DFT results

## Al4BaNaO6N (Pna21, No. 33)
PBEsol results
E_form: -2.68 eV/atom

## VZrGe (P4/nmm, No. 129)
PBE results
E_form: -0.68 eV/atom

## monoclinic InLi3Cl6 (C2/m, No. 12)
r²SCAN+rVV10 results
E_form: -1.84 eV/atom

## NiMgY (Cmcm, No. 63)
PBE results
E_form: -0.33 eV/atom